DFT results

Crystal & Symmetry & System & Theory & Result \\
\hline
ScIrSi3 & I4mm & on the lattice of LaIrSi3 & PBE & mean NN distance 2.516 Å; mean distance between the scandium site and the 17 closest atoms 3.287 Å \\
AlInAsSb & Pmm2, no. 25 & - & HSEsol & computed energy band gap 0.8 eV \\